diamond-cubic Ge (Fd-3m), S on Ge's site, net spin 0 μB at charge +2 and 1 μB at charge +1
functional: HSE06
remark: such values missed their lab check
relaxation energy in charge state +2, from the equilibrium geometry of charge state +1: 0.03 eV
Huang–Rhys factor in charge state +2, starting from the geometry of charge state +1: 1.3
effective vibrational quantum ħΩ at charge +2 along the generalized coordinate Q between charge states +2 and +1: 20 meV
relaxation energy in charge state +1, from the equilibrium geometry of charge state +2: 0.02 eV
Huang–Rhys factor in charge state +1, starting from the geometry of charge state +2: 1.2
effective vibrational quantum ħΩ at charge +1 along the generalized coordinate Q between charge states +2 and +1: 20 meV

CH3NCH2 on Si-terminated tetragonal MoSi2(112)
functional: detailed balance with unit sticking on optB88-vdW//rev-vdW-DF2
remark: the same calculation in rev-vdW-DF2 missed its lab check on binding energies
log10 of the desorption rate constant in s⁻¹ at 200 °C: 1.0
log10 of the desorption rate constant in s⁻¹ at 300 °C: 3.9
log10 of the desorption rate constant in s⁻¹ at 400 °C: 5.9

Si vacancy on the Y-terminated (010) surface of CrB-type YSi, lowest-energy termination, no surface reconstruction
functional: r2SCAN
remark: not checked against measurements; uses lower magnetic states in which it wasn't relaxed; this ideal face wouldn't be stable in equilibrium
effective formation energy for the stoichiometric composition of the bulk at 300 °C, relative to that bulk: 1.65 eV

the reactant complex of the gas-phase oxidative addition Ru(chd)(CO)2 + NH3 → RuH(NH2)(chd)(CO)2, singlet; chd: 1,3-cyclohexadiene
functional: PW6B95-D3(BJ)//ωB97X-D3(BJ)
remark: not checked against measurements
ΔH_298 with respect to the isolated reactants: -87.0 kJ/mol

underdense amorphous InGaZnO4 of density 5.53 g/cm³, Ga atom (neighbours O at 1.83, 1.84 and 1.86 Å; nearest metal In at 2.94 Å; 1.67 Å from the defect) with the most spin in its sphere at an O vacancy (charge +1; the missing O was bonded to 2 In, 1 Ga and 1 Zn; nearest metals Ga at 1.7 Å, Zn at 2.0 Å, In at 2.5 Å, In at 2.9 Å and Ga at 3.2 Å)
functional: HSE06 on r2SCAN geometries
remark: not checked against measurements; a learned potential made the glass; this method's Ga and In couplings were 30 to 70% too small in two measured radicals; the isotropic part lacks core polarization; this form is never the stable one in HSE06
⁶⁹Ga isotropic hyperfine coupling constant: 1408 MHz
⁶⁹Ga principal hyperfine coupling (smallest in magnitude): 1346 MHz
intermediate-magnitude principal value of the ⁶⁹Ga hyperfine tensor: 1350 MHz
gallium-69 principal hyperfine parameter A of largest magnitude: 1528 MHz

a-InGaZnO (In:Ga:Zn = 1:3:2), Ga atom (bonded to 4 O; 3.67 Å from the defect) at an O vacancy (charge 0; the missing O was bonded to 3 Ga; nearest metals Ga at 1.4 Å, Ga at 1.6 Å, Ga at 3.3 Å, Zn at 3.3 Å and Zn at 3.3 Å)
functional: r2SCAN
remark: such values missed their lab check; a learned potential made the glass; the sign means little, as η is near 1
NQCC C_Q for Ga-71: 7.6 MHz
quadrupole asymmetry parameter η: 0.96

tBuCOOH adsorbed on β-Si3N4(0001) with 6.0 F and 6.0 NH per nm², coverage 0.67 per nm², intact
functional: r2SCAN+rVV10
surface deformation energy: 0.08 eV
E_def(adsorbate): 0.02 eV
interaction energy between the distorted adsorbate and distorted surface: -0.91 eV
nonlocal vdW term of the adsorption energy: -0.33 eV

amorphous GeS2 network, reaction S-S + HF → S-F + H-S of one molecule with one S-S bond, mean value for 3 representative bonds
functional: rev-vdW-DF2 on r2SCAN+rVV10 geometries
remark: barely checked against measurements; a learned potential made the glass; probably about 0.2 eV too low, to judge by coupled cluster on molecules; many such bonds gave no path; at some sites a higher saddle may lie on the way
relative TS energy ΔE_TS (w.r.t. the gas-phase reactant and guest-free glass): 1.99 eV
transition-state energy above the molecule's lowest state beside the bond: 2.32 eV

gaseous CrCl3, name: chromium trichloride
functional: ωB97M-V//ωB97X-D3(BJ)
remark: spin-contaminated
energy of the relaxed cation relative to the cation at the neutral geometry: -0.25 eV

a-InGaZnO (In:Ga:Zn = 3:1:1), O atom (bonded to 3 In and 1 Zn; 2.90 Å from the defect) at an O vacancy holding one H (charge -1; as H on metal; the missing O was bonded to 2 In and 2 Zn; nearest metals Ga at 1.6 Å, In at 1.6 Å, Zn at 2.1 Å, Ga at 3.2 Å and Zn at 3.4 Å)
functional: HSE06 on r2SCAN geometries
remark: such values missed their lab check; a learned potential made the glass; it may ionize in a larger cell; metals trap two of the electrons, and in HSE06 such forms are almost never as stable as charge +1
¹⁷O quadrupole coupling C_Q (eQV_zz/h): -2.52 MHz

aqueous oxidation of the Si-H bond of Si-H on the dimer of a nine-atom cage cut from Si(100) and capped with H (a cluster model of silicon) by peracetic acid, one-step oxidation, [etchant] = 1 M, 3 extra explicit H2O
functional: ωB97M-V/SMD//B3LYP-D4
remark: this method missed its lab check; probably too high, as this functional overestimates saddles with a long O-O bond
electronic energy of the transition state relative to the separated reactants (Si-O forms, H-O forms, Si-H breaks, O-O breaks and 2 H transfers): 96.2 kJ/mol

Nb-doped InGaZnO4 (R3m, 11.1% of Ga sites substituted, 1.4×10²¹ cm⁻³), host crystal with unmixed Ga and Zn layers at its undoped r2SCAN lattice constants, regularly spaced neutral dopants on sites with mirror symmetry only, without spin-orbit effects
functional: LAK on r2SCAN geometries
remark: not checked against measurements; another form is close in energy, and other methods may prefer it
mean energy of the minority-spin Nb d level in the conduction band (above the valence band edge): 4.64 eV
bottom of the minority-spin Nb d level in the conduction band (above the valence band edge): 4.22 eV
top of the minority-spin Nb d level in the conduction band (above the valence band edge): 5.04 eV
minority-spin Nb d-level occupancy in the CB: 0.0 %
share on Nb of the minority-spin Nb d level in the conduction band: 63 %

Ga dangling bond (backed by three N) with added Cl near the interface of Al2SiO5 on GaN(0001), d = 0.8 Å into GaN, interface 1: Ga-polar GaN(0001)/Al2SiO5
functional: r2SCAN
remark: one site in one model; one charge is only metastable; a lower structure may be missing; the passivant also bonds to other atoms; includes a wider rearrangement of the stack; the same calculation in HSE06 missed its lab check
E_t − E_v (+2/0), GaN: -0.05 eV
E_t − E_v (+1/0), GaN: -0.38 eV

a single W adatom on one layer of pseudomorphic Zn on Cu(100)
functional: transition-state theory on r2SCAN+rVV10
remark: not checked against measurements; the adatom is metastable, as it's lower once it enters or rearranges the surface; functionals disagree on its spin; the added element's arrangement is assumed; the prefactor is assumed, and may be tenfold off
atomic exchange rate per path, adatom with surface atom, at 25 °C: 3.7e+10 s⁻¹
atomic exchange rate per path, adatom with surface atom, at 100 °C: 8.3e+10 s⁻¹

IrAl (#221), unsupported (111) film with a thickness of 1.12 nm, made, 13 atomic planes, top and bottom surfaces terminated by aluminum
functional: r2SCAN
relaxed interlayer spacing d_1,2 (layers numbered from the top): 0.864 Å
relaxed interlayer spacing d_2,3 (layers numbered from the top): 0.631 Å
relaxed interlayer spacing d_3,4 (layers numbered from the top): 1.097 Å

free-standing 1T-HfS2 monolayer with Fe at the Hf site
functional: HSE06
remark: such sites, shapes and spins missed their lab check
net spin magnetic moment (q = -2): 4 μB
nearest-neighbour Fe–S distance in charge state -2: 2.55 Å
Bader partial charge on the Fe atom, cell charge -2: 1.19 e

Σ9 (552)/(-1-12)[1-10] asymmetric tilt grain boundary in CsCl-type NiAl
functional: r2SCAN
remark: may depend on the cell's size
minimum Al-Al internuclear distance: 2.53 Å
closest Al-Ni approach: 2.23 Å
minimum Ni-Ni internuclear distance: 2.38 Å

Sr-doped monoclinic Hf0.5Zr0.5O2 (P21/c) with Sr on 3.12% of cation sites and charge-compensating vacancies on 1.56% of O sites, polar-phase (001) in-plane lattice, ε_∥ = +3%, this phase in its lowest-energy epitaxial orientation, single quasirandom Zr16Hf15SrO63 supercell
functional: r2SCAN
remark: not checked against measurements
minimum pseudocubic lattice parameter: 5.124 Å
intermediate edge length of the pseudocubic cell: 5.209 Å
long-axis lattice parameter of the pseudocubic cell: 5.436 Å

porous organosilicate glass (SiCOH) with a CH3:Si ratio of 2:3 (Si27C18O45H54 model), one Ar atom, in the limiting constriction of one cell, whose centre lies 2.81 Å from the nearest atom of the undistorted network, shortest contact 2.88 Å for Ar···H
functional: PBE0-D3(BJ) on r2SCAN+rVV10 geometries
remark: not checked against measurements; the glass is a bond-switching model; the top is approximate, as no saddle converged
permeation barrier (highest point on the lowest-barrier path through the glass, relative to the free gas): -0.10 eV
diffusion barrier (highest point on the lowest-barrier path through the glass, relative to the lowest-energy site): 0.08 eV

the gas-phase dissociative ionization e⁻ + CF3CF2CH3 → CH3CF2CF2 + F⁺ + 2 e⁻, parent molecule: 1,1,1,2,2-pentafluoropropane
functional: PBE0-D3(BJ)//ωB97X-D3(BJ)
minimum energy thermochemically required for the reaction at 0 K: 22.65 eV

HfF4(100), reaction Hf(SCH3)* + 3 F* → Hf vacancy + HfF3(SCH3)(g) at a top Hf atom (originally bonded to 6 F), 1.52 nm^2 surface supercell
functional: ωB97M-V//r2SCAN+rVV10
remark: not checked against measurements
energy cost of releasing the etch product from the surface into the gas phase: 4.00 eV

Nb5B6 (Cmmm), r2SCAN structure, axes a < c < b
functional: r2SCAN + Boltzmann transport with a constant mean free path
remark: not checked against measurements
three-axis average of the transverse orbital MR at a field-mean free path product of 100 T nm: 2.2 %
three-axis average of the transverse orbital MR at a field-mean free path product of 1000 T nm: 53 %
longitudinal orbital magnetoresistance Δρ/ρ at Bℓ = 100 T nm, averaged over three axes: 0.91 %
longitudinal orbital magnetoresistance Δρ/ρ at Bℓ = 1000 T nm, averaged over three axes: 15 %

InAl7N8 (#8), Cr in an interstitial position, ordered alloy, chemical potentials referenced to the elemental phases
functional: rev-vdW-DF2 with HSE06 band edges
remark: a lower state may be missing; an unsure finite-size correction; not checked against measurements
formation energy for E_F in the middle of the band gap: 4.95 eV
energetically most favorable charge state, Fermi level halfway between VBM and CBM: 2 e

one tin atom on an unsupported 1T-PtSe2 monolayer with two selenium vacancies, one on each side, at the closest possible distance, at its landing site
functional: r2SCAN+rVV10
net Bader charge of Sn: 0.73 e
Hirshfeld-partitioned spin magnetization on Sn: 0.00 μB
total magnetic moment: 0 μB
d_min(Sn–Pt): 2.67 Å

gaseous Ti(OMe)3(SMe), name: (methanethiolato)trimethoxotitanium
functional: PBE0-D3(BJ)//ωB97X-D3(BJ)
remark: not checked against measurements
VIE: 8.17 eV
adiabatic IP: 7.68 eV
adiabatic electron affinity E_ea: 0.87 eV
negative-ion vertical detachment energy: 1.49 eV

indium(III) phosphide (#216), ordered alloy with S substituting for 1 of 8 P atoms, neutral In8P7S supercell, space group F-43m, (111)[11-2] shear, all other stress components relaxed
functional: r2SCAN
ΔV/V_0 at shear strain γ = 42%: -8.2 %
ΔV/V_0 at shear strain γ = 43.9%: -8.9 %
ΔV/V_0 at shear strain γ = 45.5%: -9.6 %
ΔV/V_0 at shear strain γ = 47.2%: -10.4 %
ΔV/V_0 at shear strain γ = 49%: -11.3 %

gaseous SiHBrI, name: bromoiodosilyl radical
functional: ωB97M-V//ωB97X-D3(BJ)
adiabatic IP: 7.44 eV

Zr3Al (#221), native Al interstitial, interstitial void site, not a split interstitial, lowest-energy configuration found
functional: RPBE + dilute-defect thermodynamics with r2SCAN vibrations
remark: not checked against measurements
log10 c_eq (per lattice site) at 400 °C, stoichiometric composition: -23.8
log₁₀ of the thermal-equilibrium defect concentration per lattice site at 400 °C for an 0.2 at.% Al excess: -21.9
log₁₀ of the thermal-equilibrium defect concentration per lattice site at 400 °C for an 0.2 at.% Zr excess: -25.6

clean RuAl(110) surface, C atom (in C5MoO5; bonded to O and Mo, and to 2 Ru of the surface; one of 2 alike) of reacted Mo(CO)6 (split into C5MoO5 (on Al and Ru) and CO (on Al and Ru)), adsorption density 1.00 nm⁻²
functional: r2SCAN+rVV10
remark: other products may be lower
length of the C–O bond: 1.23 Å
length of the C–Mo bond: 2.04 Å
shortest C–Ru_surf bond distance: 2.15 Å
distance from C to the farthest surface Ru atom bonded to it: 2.35 Å
height h above the top non-H atom of the adsorbate-free slab: 1.8 Å

amorphous In-Ga mixed oxide with a molar In-to-Ga ratio of 1:1, O atom (bonded to 2 In and 1 Ga; 2.76 Å from the defect) at interstitial H (charge +1; as a hydroxyl; nearest metals In at 2.7 Å, In at 2.7 Å, In at 2.7 Å, Ga at 3.0 Å and In at 3.3 Å)
functional: LAK on r2SCAN geometries
remark: such values missed their lab check; a learned potential made the glass
¹⁷O quadrupole coupling C_Q (eQV_zz/h): -2.93 MHz

B-substituted wurtzite GaN (16.7% cation-site substitution), (0001) film, -1% biaxial strain, one Ga40B8N48 SQS, lowest-barrier unconstrained switching path found, 48 f.u.
functional: r2SCAN+rVV10
remark: not checked against measurements
energy barrier for polarization reversal: 114.7 meV per formula unit

a-InGaZnO (In:Ga:Zn = 4:2:3), O atom (bonded to 3 In and 1 Zn; 3.31 Å from the defect) at an O vacancy holding one H (charge +1; as H on metal; the missing O was bonded to 1 In, 1 Ga and 2 Zn; nearest metals Zn at 1.8 Å, Zn at 2.1 Å, In at 2.5 Å, Ga at 2.9 Å and Zn at 3.4 Å)
functional: r2SCAN
remark: such values missed their lab check; a learned potential made the glass; the sign means little, as η is near 1
¹⁷O quadrupole coupling C_Q (eQV_zz/h): -2.02 MHz
quadrupole asymmetry parameter η: 0.91